Crystal, Symmetry, Theory, Remark, ΔH_f [eV per atom]
PtLa4SeTeS, #74, r2SCAN, -, -1.85
Ni3Si4, #12, MS1, doubtful: it includes the strain energy of another functional's geometry, -0.30
Cu5YLa4, #123, PBEsol, -, -0.10
Bi2SrBa3S, #71, r2SCAN+SOC, -, -1.46